compound; case; functional; remark; E_seg^FS, interstitial solute from bulk Al3Sc to the Al3Sc fracture surface (negative = bound) [eV]
interstitial F at the coincidence interface of Al3Sc(111) with Si-terminated 3C-SiC(111); A = 1.16 nm² per solute, coincidence lattice of 4:13 surface meshes, azimuthal rotation 13.9°, SiC strained by 4.1% and 4.1%; r2SCAN meta-GGA; "not checked against measurements; an idealized interface, with no sites tried inside the SiC; the conductor would break within itself first"; -2.57